{"formula": "Ba5Se4Te", "sg": "Immm, orthorhombic", "xc": "GGA-PBEsol", "remark": "doubtful", "electron effective mass [electron masses]": 0.40}
{"formula": "HfS6TiZr", "sg": "P3m1, trigonal", "case": "+1.5% uniaxial strain along [11-20], other dimensions held", "xc": "PET-OMat-S+D3(BJ) (machine-learned potential)", "energy relative to the unstrained cell [meV/atom]": 1.933, "uniaxial stress, positive in tension [GPa]": 2.010}
{"formula": "AlNb", "sg": "Fd-3m, cubic", "xc": "AM05", "volume [Å³ per atom]": 16.4}
{"formula": "Cr3Si-type Mo3Si", "case": "on the lattice of Ti3Si", "xc": "GGA-PBEsol", "density of states within about 0.2 eV of the Fermi level [states/eV per atom]": 0.518}
{"formula": "BaGa2In2", "sg": "I4/mmm, tetragonal", "case": "at 4 GPa", "xc": "HSEsol+SOC", "calculated band gap [eV]": 0.00}
{"formula": "Al2GaZr", "sg": "I4/mmm, tetragonal", "xc": "r²SCAN", "elastic Debye temperature [K]": 520.5}
{"formula": "Mg4S5Zn", "sg": "R-3m, rhombohedral", "xc": "r²SCAN", "formation energy [eV per atom]": -1.49}
{"formula": "Al2O3", "sg": "C2/m, monoclinic", "case": "on the lattice of Ga2O3", "xc": "GGA-PBEsol", "calculated band gap [eV]": 3.62, "measured": "unstrained Al2O3 (θ, C2/m): band gap = 7.4 eV"}
{"formula": "GaAlN2", "sg": "P3m1", "xc": "GGA-PBEsol", "remark": "without LO-TO splitting", "highest zone-center phonon [cm⁻¹]": 700}
{"formula": "MoN2", "sg": "P-6m2, hexagonal", "case": "-2% biaxial strain in the (0001) plane", "xc": "GGA-PBEsol", "energy relative to the unstrained cell [meV/atom]": 16.46, "mean in-plane stress, positive in tension [GPa]": -14.24}
{"formula": "CdF6RbY", "sg": "P312, trigonal", "xc": "GGA-PBEsol", "volume [Å³ per atom]": 19.9}
{"formula": "AgIrMg4Sn2", "sg": "P-6m2, hexagonal", "xc": "r²SCAN", "density [g/cm³]": 6.537, "mean distance to the nearest neighbour [Å]": 2.719, "lattice constant a [Å]": 4.623, "lattice constant c [Å]": 8.710, "mean distance from the Ag site to its 11 nearest neighbours [Å]": 2.969}
{"formula": "NiPtTe10", "sg": "C2/m, monoclinic", "xc": "r²SCAN", "mean distance from Pt to its 6 nearest neighbours [Å]": 2.721, "mean distance from Ni to its 6 nearest neighbours [Å]": 2.632}
{"formula": "Na4AuHCl2", "sg": "P2/m", "xc": "MACE-MPA-0 (machine-learned potential)", "volume [Å³ per atom]": 22.6}
{"formula": "In2Ga2SSe3", "sg": "Pm", "case": "-1% biaxial strain in the (001) plane", "xc": "HLE17", "calculated band gap [eV]": 1.40}
{"formula": "NbO5SSnTa", "sg": "Cm, monoclinic", "xc": "GGA-PBEsol", "formation energy [eV per atom]": -2.13}